{"compound": "adsorbate-free Rh(111)", "system": "surface Rh atom (bonded to 9 Rh, and to Si of the adsorbate; level with the adsorbate-free surface's top heavy atom; one of 2 alike) beside the adsorbed product of the step SiH2Cl* → SiH2* + Cl* (earlier: SiH2Cl2 dissociates at its bond to Cl), coverage 1.01 × 10¹⁴ cm⁻²", "method": "PBEsol ΔSCF on r2SCAN+rVV10 geometries", "remark": "its lab check passed, but had no case like this; the product may have lower forms", "BE(Rh 3d5/2) relative to the Fermi edge with single-line experimental calibration [eV]": 306.86, "rhodium 3d5/2 core-electron binding energy shift (ΔCEBE) from the same level in the substrate [eV]": -0.35}